Computed values

| Crystal | Symmetry | Method | Result |
|---|---|---|---|
| K₂TlSbCl₆ | R3, #146 | r2SCAN+rVV10 shifted to the HSE06 gap | refractive index at long wavelengths 1.90; electronic permittivity 3.61; refractive index at 589 nm 1.99; birefringence at long wavelengths 0.026; birefringence at 589 nm 0.030; Abbe number 13 |
| C20H20O6 | P-1 | r2SCAN+rVV10 shifted to the HSE06 gap | refractive index at long wavelengths 1.71; electronic permittivity 2.93; refractive index at 589 nm 1.75; birefringence at long wavelengths 0.283; birefringence at 589 nm 0.319; Abbe number 27 |
| indium monotelluride | C2/m, #12 | r2SCAN+rVV10 shifted to the HSE06 gap | refractive index at long wavelengths 3.63; electronic permittivity 13.1; refractive index at 589 nm 4.78; birefringence at long wavelengths 0.595; birefringence at 589 nm 1.851; onset of direct absorption at 1 per μm 1.03 eV |
| C₁₄H₉IN₂ | P1̄, #2 | r2SCAN+rVV10 shifted to the HSE06 gap | refractive index at long wavelengths 1.97; electronic permittivity 3.90; refractive index at 589 nm 2.13; birefringence at long wavelengths 0.700; birefringence at 589 nm 0.977; onset of direct absorption at 1 per μm 2.89 eV |
| NH₄CdBr₃ | Pnma, #62 | r2SCAN+rVV10 shifted to the HSE06 gap | refractive index at long wavelengths 1.88; electronic permittivity 3.55; refractive index at 589 nm 1.93; birefringence at long wavelengths 0.034; birefringence at 589 nm 0.038; Abbe number 27 |
| PbGe(PO₄)₂ | C2/c, #15 | r2SCAN shifted to the HSE06 gap with spin–orbit coupling | refractive index at long wavelengths 1.79; electronic permittivity 3.20; refractive index at 589 nm 1.81; birefringence at long wavelengths 0.032; birefringence at 589 nm 0.033; Abbe number 45 |
| RbLiCrO₄ | P31c, #159 | r2SCAN shifted to the HSE06 gap | refractive index at long wavelengths 1.82; electronic permittivity 3.32; refractive index at 589 nm 1.88; birefringence at long wavelengths 0.001; birefringence at 589 nm 0.006; Abbe number 19 |
| MgFe₂SnO₆ | R3, #146 | r2SCAN+U shifted to the HSE06 gap | refractive index at long wavelengths 2.09; electronic permittivity 4.37; refractive index at 589 nm 2.17; birefringence at long wavelengths 0.054; birefringence at 589 nm 0.061; Abbe number 18 |
| Rb₄HBr₂Cl | P2/m, #10 | r2SCAN+rVV10 shifted to the HSE06 gap | refractive index at long wavelengths 1.59; electronic permittivity 2.53; refractive index at 589 nm 1.62; birefringence at long wavelengths 0.004; birefringence at 589 nm 0.004; Abbe number 31 |
| BaGa2Te4 | I422 | r2SCAN+rVV10 shifted to the HSE06 gap | refractive index at long wavelengths 2.77; electronic permittivity 7.66; refractive index at 589 nm 3.20; birefringence at long wavelengths 0.279; birefringence at 589 nm 0.369; onset of direct absorption at 1 per μm 2.32 eV |
| Ag₂ZnO₂ | P4₃2₁2, #96 | r2SCAN shifted to the HSE06 gap | refractive index at long wavelengths 2.47; electronic permittivity 6.10; refractive index at 589 nm 2.73; birefringence at long wavelengths 0.004; birefringence at 589 nm 0.033; onset of direct absorption at 1 per μm 2.28 eV |
| KMnVCl₆ | P312, #149 | r2SCAN+U+rVV10 shifted to the HSE06 gap | refractive index at long wavelengths 1.75; electronic permittivity 3.05; refractive index at 589 nm 1.80; birefringence at long wavelengths 0.044; birefringence at 589 nm 0.068; onset of direct absorption at 1 per μm 2.66 eV |
| NaYMnBr6 | P-31c | r2SCAN+U+rVV10 shifted to the HSE06 gap | refractive index at long wavelengths 1.86; electronic permittivity 3.44; refractive index at 589 nm 1.90; birefringence at long wavelengths 0.022; birefringence at 589 nm 0.025; Abbe number 29 |
| RbSrUCl₆ | P3̄1c, #163 | r2SCAN+U shifted to the HSE06 gap | refractive index at long wavelengths 1.62; electronic permittivity 2.62; refractive index at 589 nm 1.65; birefringence at long wavelengths 0.024; birefringence at 589 nm 0.028; Abbe number 24 |
| C₄H₄O₅N | P1̄, #2 | r2SCAN+rVV10 shifted to the HSE06 gap | refractive index at long wavelengths 1.71; electronic permittivity 2.91; refractive index at 589 nm 1.74; birefringence at long wavelengths 0.288; birefringence at 589 nm 0.322; Abbe number 26 |
| LiNd3SiS7 | P63 | r2SCAN shifted to the HSE06 gap | refractive index at long wavelengths 2.49; electronic permittivity 6.21; refractive index at 589 nm 2.63; birefringence at long wavelengths 0.013; birefringence at 589 nm 0.019; Abbe number 14 |